Simulation summary

According to r2SCAN+D3(BJ), a neutral vacancy on the selenium sublattice (VSe) (site 8 of 8) in Zr2SnPtSe8 [P3m1, no. 156] (vs. pure elements, 36 atoms/cell) has a formation energy of 2.29 eV.
According to revTPSS, a neutral S-on-Pb antisite (next to 4 S and 2 Se) in Pb4S3Se [Cmmm] (32-atom cell, from the pure elements) (remark: doubtful: it includes the strain energy of another functional's geometry) has a formation energy of 2.77 eV.
According to GGA-PBEsol, neutral manganese on the nickel site (MnNi) (site 1 of 2) in MnNi6Zn [P-6m2, no. 187] (vs. pure elements, 24 atoms/cell) has a formation energy of 0.37 eV.
According to GGA-PBEsol, neutral carbon on the silicon site (CSi) (site 5 of 7) in Sn2Si7C [R3m, no. 160] (vs. pure elements, 40 atoms/cell) has a formation energy of 1.70 eV.
At the GGA-PBEsol level, a neutral vacancy on the scandium sublattice (VSc) in ScPdGa [P-6m2, no. 187] (vs. pure elements, 36 atoms/cell) (remark: doubtful) shows a formation energy of 3.10 eV.
According to HSE, the neutral carbon interstitial (C_{i}) in BaLaPt8B2 [P6/mmm, no. 191] (vs. pure elements, 36 atoms/cell) (remark: doubtful: it includes the strain energy of another functional's geometry) has a formation energy of 3.15 eV.
According to r²SCAN, a neutral vacancy on the tellurium sublattice (VTe) (site 1 of 2) in ScInTe2 [R3m, no. 160] (vs. pure elements, 28 atoms/cell) has a formation energy of 3.05 eV.
According to HSE, a neutral vacancy on the phosphorus sublattice (VP) in In3GaP2As2 [Fmm2, no. 42] (vs. pure elements, 32 atoms/cell) (remark: doubtful: it includes the strain energy of another functional's geometry) has a formation energy of 2.90 eV.
According to rMS-RPBEl, a neutral Al-on-Cu antisite in YCu3Al2 [P6/mmm] (54-atom cell, from the pure elements) (remark: doubtful: it includes the strain energy of another functional's geometry) has a formation energy of -0.04 eV.
At the GGA-PBEsol level, the neutral carbon interstitial (C_{i}) in W3Mo [P4/mmm, no. 123] (vs. pure elements, 32 atoms/cell) shows a formation energy of 1.83 eV.
According to GGA-PBEsol, a neutral Cd vacancy (site 5 of 6) in Cd6ZnTe7 [R3m] (42-atom cell, from the pure elements) has a formation energy of 2.39 eV.
At the r²SCAN level, a neutral La vacancy (site 3 of 3) in SrLa3Au4 [P4/mmm] (32-atom cell, from the pure elements) shows a formation energy of 1.77 eV.
According to MACE-MPA-0 (machine-learned potential), a neutral Pt-on-Zn antisite in RhPt2Zn [I4/mmm] (32-atom cell, from the pure elements) has a formation energy of 0.83 eV.
At the GGA-PBEsol level, a neutral W vacancy (next to 4 Ti and 4 W) in TiW [Pmmn] (32-atom cell, Ti-rich) shows a formation energy of 2.49 eV.
According to r²SCAN, a neutral vacancy on the magnesium sublattice (VMg) in MgCd3Se4 [P3m1, no. 156] (vs. pure elements, 32 atoms/cell) has a formation energy of 5.34 eV.
According to r²SCAN, a neutral vacancy on the iron sublattice (VFe) (site 1 of 3) in Fe5Pt6Ni [Cmmm, no. 65] (vs. pure elements, 36 atoms/cell) has a formation energy of 1.77 eV.
According to LDA, neutral germanium on the scandium site (GeSc) in ScGe3 [Cmcm, no. 63] (32-atom supercell, Ge-rich conditions) (remark: doubtful: it includes the strain energy of another functional's geometry) has a formation energy of 2.01 eV.
At the LDA level, neutral ruthenium on the scandium site (RuSc) in ScTaRuIr [F-43m, no. 216] (vs. pure elements, 32 atoms/cell) (remark: doubtful: it includes the strain energy of another functional's geometry) shows a formation energy of 1.94 eV.
According to r²SCAN, a neutral vacancy on the titanium sublattice (VTi) (site 2 of 2) in Ti2Se3 [P2_1/m, no. 11] (30-atom supercell, Se-rich conditions) has a formation energy of -1.02 eV.
According to HSE, a neutral vacancy on the barium sublattice (VBa) in BaAu2O2 [I4_1/amd, no. 141] (vs. pure elements, 30 atoms/cell) (remark: doubtful: it includes the strain energy of another functional's geometry) has a formation energy of 6.61 eV.
According to r2SCAN+D4, a neutral vacancy on the aluminum sublattice (VAl) in Ga2AlNAs2 [Cm, no. 8] (vs. pure elements, 36 atoms/cell) has a formation energy of 4.35 eV.
At the HSE level, a neutral vacancy on the oxygen sublattice (VO) (site 2 of 2) in ZnC4H4O4 [C2, no. 5] (vs. pure elements, 52 atoms/cell) shows a formation energy of 4.39 eV.
At the LDA level, a neutral vacancy on the calcium sublattice (VCa) (next to 1 Ca, 3 La and 12 Zn) in Ca3LaZn8 [P3, no. 143] (vs. pure elements, 36 atoms/cell) (remark: doubtful: it includes the strain energy of another functional's geometry) shows a formation energy of 1.16 eV.
According to WC, a neutral Ni-on-Pt antisite (next to 4 Fe, 4 Ni and 4 Pt) in Fe2Pt3Ni3 [F222] (32-atom cell, from the pure elements) (remark: doubtful: it includes the strain energy of another functional's geometry) has a formation energy of 0.36 eV.
At the GGA-PBEsol level, a neutral Si vacancy in Nb4InSiC2 [P-6m2] (32-atom cell, from the pure elements) shows a formation energy of 2.16 eV.
At the WC level, a neutral Nb interstitial in Li2BaNb2O7 [I4/mmm] (24-atom cell, from the pure elements) (remark: doubtful: it includes the strain energy of another functional's geometry) shows a formation energy of -0.01 eV.
At the rVV10 level, a neutral O interstitial in SbP [P-1] (36-atom cell, Sb-rich) shows a formation energy of -1.50 eV.
At the r2SCAN+rVV10 level, a neutral H interstitial in LuPb2SbO6 [C2/m] (30-atom cell, from the pure elements) (remark: doubtful: it includes the strain energy of another functional's geometry) shows a formation energy of 2.53 eV.
According to r2SCAN-L, a neutral vacancy on the tungsten sublattice (VW) (site 1 of 2) in W2Mo3AlN6 [P3m1, no. 156] (vs. pure elements, 48 atoms/cell) (remark: doubtful: it includes the strain energy of another functional's geometry) has a formation energy of 0.56 eV.
According to rev-vdW-DF2, a neutral vacancy on the niobium sublattice (VNb) (site 3 of 4) in Nb4MoS10 [R3m, no. 160] (vs. pure elements, 45 atoms/cell) (remark: doubtful: it includes the strain energy of another functional's geometry) has a formation energy of 5.56 eV.
According to r²SCAN, a neutral vacancy on the silicon sublattice (VSi) (4-fold site) in La2Ni4GaSi3 [P-4m2, no. 115] (vs. pure elements, 30 atoms/cell) has a formation energy of 2.63 eV.
According to GGA-PBEsol, a neutral vacancy on the germanium sublattice (VGe) (next to 3 Ni and 6 Ta) in TaNiGe [P-62m, no. 189] (vs. pure elements, 27 atoms/cell) has a formation energy of 2.38 eV.